With DD-PBE0 on HSE06 geometries, we obtain for a Ge(Si)-Zn(Si) pair in silicon (charge -1, spin 1/2, about Cs symmetry, nucleus: Si with 3 Si at 2.33 to 2.36 Å and 1 Zn at 2.35 Å, 3.88 Å from the atom with the most spin, mean of 2 alike) (remark: sensitive to the k-mesh; the isotropic part lacks core polarization) a ²⁹Si isotropic hyperfine coupling constant of -8.96 MHz and an anisotropic part b of the silicon-29 hyperfine interaction (where A∥ = a + 2b) of -4.03 MHz.
With detailed balance with unit sticking on optB88-vdW//rev-vdW-DF2, we obtain for AlCl2I* on Al-terminated Al3Ti(110) (remark: the same calculation in rev-vdW-DF2 missed its lab check on binding energies) a log10(k_d/s⁻¹) for desorption at 200 °C of -5.1, a log10(k_d/s⁻¹) for desorption at 300 °C of -1.3 and a log10(k_d/s⁻¹) for desorption at 400 °C of 1.4.
Calculations on bis(tert-butylimido)bis(dimethylamido)molybdenum adsorbed on a full inhibitor layer of aniline (bound by aniline → C6H6N* + ½ H2; 2.0 per nm²) on W(110) (clean surface) (1.48 nm² supercell, gas pressure 10 Pa) with transition-state theory on r2SCAN+rVV10 (remark: not checked against measurements; with estimated vibrations) yield a base-10 logarithm of the equilibrium fractional coverage of the intact adsorbate at 250 °C, without reactions of -5.6.
Calculations on CHCHO* dissociation into HCO* and CH* on Mo(111) with optB88-vdW//rev-vdW-DF2 (remark: the same calculation in rev-vdW-DF2 missed its lab check) yield an activation energy (E_a) relative to the adsorbed reactant state of 0.85 eV.